{"compound": "clean (100) surface of TiN", "system": "bis(ethylcyclopentadienyl)ruthenium adsorbed on a full inhibitor layer of benzenethiol (bound by PhSH → C6H5S* + ½ H2; 2.8 per nm²), less one molecule per cell,, 1.78 nm² supercell, gas pressure 10 Pa", "method": "transition-state theory on optB88-vdW//r²SCAN+rVV10", "remark": "not checked against measurements; its electronic state is in doubt; with estimated vibrations", "log10 of the equilibrium fractional coverage by the intact molecule, ignoring reactions (250 °C)": -4.8}
{"compound": "a-SiO2 (4.1 OH/nm²)", "system": "H2O adsorbed on a full inhibitor layer of acetic acid (bound by AcOH + OH* → C2H3O2* + H2O; 3.4 per nm²), 1.45 nm² supercell, gas pressure 10 Pa", "method": "transition-state theory on rev-vdW-DF2//r²SCAN+rVV10", "remark": "r2SCAN+rVV10 missed its lab check on layers' densities and losses; one patch of a glass that a learned potential made; the slab has a lower form", "log10 of the equilibrium fractional coverage by the intact molecule, ignoring reactions (250 °C)": -7.0}
{"compound": "β-Si3N4(0001) with 6.0 OH and 6.0 NH per nm²", "system": "(ethylcyclopentadienyl)(pyrrolyl)ruthenium adsorbed, 1.50 nm² cell, gas at 10 Pa", "method": "transition-state theory on rev-vdW-DF2//r²SCAN+rVV10", "remark": "not checked against measurements; the slab has a lower form", "log10 of the equilibrium fractional coverage by the intact molecule, ignoring reactions (250 °C)": -5.6}
{"compound": "clean Ru(0001)", "system": "methoxo(methyl)bis(methylcyclopentadienyl)hafnium adsorbed on a full inhibitor layer of acetylacetone (enol) (bound by Hacac → C5H7O2* + ½ H2; 2.5 per nm²), 1.57 nm² supercell, gas pressure 10 Pa", "method": "transition-state theory on optB88-vdW//r²SCAN+rVV10", "remark": "not checked against measurements; with estimated vibrations", "log10 of the equilibrium fractional coverage by the intact molecule, ignoring reactions (250 °C)": -4.2}
{"compound": "clean W(110)", "system": "tetrakis(dimethylamido)hafnium adsorbed on a full inhibitor layer of benzaldehyde (bound by benzaldehyde → C7H5O* + ½ H2; 2.0 per nm²), less one molecule per cell,, 1.48 nm² supercell, gas pressure 10 Pa", "method": "transition-state theory on r²SCAN+rVV10", "remark": "not checked against measurements; with estimated vibrations", "log10 of the equilibrium fractional coverage by the intact molecule, ignoring reactions (250 °C)": 0.0}
{"compound": "clean Cu(111)", "system": "tricarbonyl(trimethylenemethane)ruthenium adsorbed on a full inhibitor layer of CF3COOH (bound by CF3COOH → C2O2F3* + ½ H2; 6.1 per nm²), 1.48 nm² supercell, gas pressure 10 Pa", "method": "transition-state theory on rev-vdW-DF2//r²SCAN+rVV10", "remark": "not checked against measurements; with estimated vibrations", "log10 of the equilibrium fractional coverage by the intact molecule, ignoring reactions (250 °C)": -12.0}
{"compound": "a-Al2O3 (7.2 OH/nm²)", "system": "MoCl5 adsorbed on a full inhibitor layer of butanoic acid (bound by nPrCOOH + OH* → C4H7O2* + H2O; 4.5 per nm²), 1.11 nm² supercell, gas pressure 10 Pa", "method": "transition-state theory on optB88-vdW//r²SCAN+rVV10", "remark": "not checked against measurements; one patch of a glass that a learned potential made; the slab has a lower form; with estimated vibrations", "log10 of the equilibrium fractional coverage by the intact molecule, ignoring reactions (400 °C)": -7.9}
{"compound": "a-HfO2 (6.7 OH/nm²)", "system": "tetrakis(dimethylamido)hafnium adsorbed on a full inhibitor layer of (dimethylamino)trimethylsilane (bound by SiMe3(NMe2) + H* → SiC3H9* + C2H7N; 2.5 per nm²), less one molecule per cell,, 1.19 nm² supercell, gas pressure 10 Pa", "method": "transition-state theory on ωB97M-V//r²SCAN+rVV10", "remark": "not checked against measurements; one patch of a glass that a learned potential made; with estimated vibrations", "log10 of the equilibrium fractional coverage by the intact molecule, ignoring reactions (250 °C)": -5.0}
{"compound": "clean Mo(110)", "system": "bis(acetylacetonato)dioxomolybdenum adsorbed on a full inhibitor layer of (dimethylamino)trimethylsilane (bound by SiMe3(NMe2) → SiC5H14N* + ½ H2; 2.0 per nm²), 1.54 nm² supercell, gas pressure 10 Pa", "method": "transition-state theory on rev-vdW-DF2//r²SCAN+rVV10", "remark": "not checked against measurements; the inhibitors move aside, over an unknown barrier; with estimated vibrations", "log10 of the equilibrium fractional coverage by the intact molecule, ignoring reactions (250 °C)": 0.0}
{"compound": "clean C54-TiSi2(001)", "system": "HfCl4 adsorbed, 1.57 nm² supercell, gas pressure 10 Pa", "method": "transition-state theory on optB88-vdW//r²SCAN+rVV10", "remark": "not checked against measurements; the slab has a lower form", "log10 of the equilibrium fractional coverage by the intact molecule, ignoring reactions (250 °C)": 0.0}
{"compound": "Si(100)-(2×1), with one H on each dimer atom", "system": "methylsilane adsorbed, 1.18 nm² cell, gas at 10 Pa", "method": "transition-state theory on r²SCAN+rVV10", "remark": "not checked against measurements", "log10 of the equilibrium fractional coverage by the intact molecule, ignoring reactions (250 °C)": -9.2}